Within PBEsol+D3, GeMg6SiSn in Imm2, no. 44 is found to have an energy of formation of -0.22 eV per atom.
C2Li4N3P in Amm2, no. 38 was studied in DFT (PBE) (remark: doubtful: it includes the strain energy of another functional's geometry), where its energy of formation equals -0.48 eV per atom.
Within DFT (PBE), In6SbAs2P3 in P31m is found to have an energy of formation of -0.19 eV per atom.
Within SevenNet-0 (machine-learned potential), chalcopyrite ZnGeP2 in I-42d is found to have an energy of formation of -0.22 eV per atom. In experiments on it, the formation enthalpy is -96.7 kJ/mol, or -0.251 eV/atom.
AlO3Y in R-3c, no. 167 was studied in DFT (PBEsol) (remark: doubtful: it includes the strain energy of another functional's geometry), where its energy of formation equals -3.44 eV per atom. Measurements on AlO3Y (perovskite, Pnma) find a formation enthalpy of -1813.4 kJ/mol (298 K).
AlCu3In2O6 in C2/m, no. 12 was studied in DFT (PBEsol), where its energy of formation equals -1.43 eV per atom.
Within MACE-MPA-0 (machine-learned potential), Y3BiO4Se2 in Amm2 is found to have an energy of formation of -2.62 eV per atom.
Sn2Si3GeC4 in P3m1 was studied in DFT (PBE), where its energy of formation equals 0.28 eV per atom.
Hf2GeSi3 in C2 was studied in DFT (PBEsol), where its energy of formation equals -0.58 eV per atom.
Within r2SCAN meta-GGA, CaC2-type C2La (remark: doubtful: it includes the strain energy of another functional's geometry) is found to have an energy of formation of -0.41 eV per atom. Experimentally, C2La (I4/mmm) has a formation enthalpy of -17 kcal/mol (298 K).
Within PET-MAD-S 1.6 (machine-learned potential), YScAlN3 in P3m1 is found to have an energy of formation of -1.74 eV per atom.
Within vdW-DF, CrGa2Nb5 in P-4m2, no. 115 (remark: doubtful: it includes the strain energy of another functional's geometry) is found to have an energy of formation of -0.01 eV per atom.
Within PET-OMat-S+D3(BJ) (machine-learned potential), GaIn3S2Se2 in P3m1, no. 156 is found to have an energy of formation of -0.55 eV per atom.
Within DFT (PBE), CNZr2 in R-3m, no. 166 (remark: doubtful: it includes the strain energy of another functional's geometry) is found to have an energy of formation of -1.51 eV per atom.
Hg4S3Te3Zn2 in Pm, no. 6 was studied in DFT (PBE) (remark: doubtful: it includes the strain energy of another functional's geometry), where its energy of formation equals -0.27 eV per atom.
Within PET-OMat-S (machine-learned potential), AgAl3 in C2/m, no. 12 is found to have an energy of formation of 0.02 eV per atom.
Bi4S6Sb4Se3Te3 in Pm, no. 6 was studied in PBE+D3(BJ), where its energy of formation equals -0.28 eV per atom.
Within rev-vdW-DF2, cubic SeZn (remark: doubtful: it includes the strain energy of another functional's geometry) is found to have an energy of formation of -0.68 eV per atom. Experimentally, SeZn (F-43m) has a formation enthalpy of -163 kJ/mol, or -0.8447 eV/atom (298 K).
chalcopyrite-type CuN2P was studied in DFT-LDA, where its energy of formation equals -0.45 eV per atom.
MgZn3CdO5 in Cm was studied in PBE+D3(BJ) (remark: doubtful: it includes the strain energy of another functional's geometry), where its energy of formation equals -1.57 eV per atom.
Within DFT (PBE), AlInO3 in Cm, no. 8 is found to have an energy of formation of -2.09 eV per atom.
Within PET-OMat-S (machine-learned potential), TaNbN2 in Cmc21 is found to have an energy of formation of -1.18 eV per atom.
1T-PtSSe was studied in PET-OMAD-S (machine-learned potential) (remark: doubtful: it includes the strain energy of another functional's geometry), where its energy of formation equals -0.41 eV per atom.
Within r2SCAN meta-GGA, NiSb2 in Pnnm, no. 58 is found to have an energy of formation of -0.19 eV per atom. Experiment gives it a formation enthalpy of -74.1 kJ/mol, or -0.256 eV/atom (ε).
Within MS2, Cl6CsRbSn in F-43m, no. 216 (remark: doubtful: it includes the strain energy of another functional's geometry) is found to have an energy of formation of -1.67 eV per atom.
Within PET-OMat-S (machine-learned potential), ThCr2Si2-type As2BaRu2 is found to have an energy of formation of -0.66 eV per atom.
AlGa3In2N12Sc4Y2 in C2, no. 5 was studied in MACE-MPA-0 (machine-learned potential), where its energy of formation equals -0.93 eV per atom.
GeHfRh in P-62m, no. 189 was studied in r2SCAN meta-GGA, where its energy of formation equals -0.94 eV per atom.
Within DFT (PBE), InGaScAlO6 in R3 is found to have an energy of formation of -2.43 eV per atom.
Ag2Br3Li in Cmmm, no. 65 was studied in DFT (PBE) (remark: doubtful: it includes the strain energy of another functional's geometry), where its energy of formation equals -0.77 eV per atom.
InGa3Se2S2 in P3m1 was studied in DFT (PBEsol) (remark: doubtful: it includes the strain energy of another functional's geometry), where its energy of formation equals -0.57 eV per atom.
Within rSCAN, As2Ga2In4PSb3 in C2, no. 5 (remark: doubtful: it includes the strain energy of another functional's geometry) is found to have an energy of formation of -0.29 eV per atom.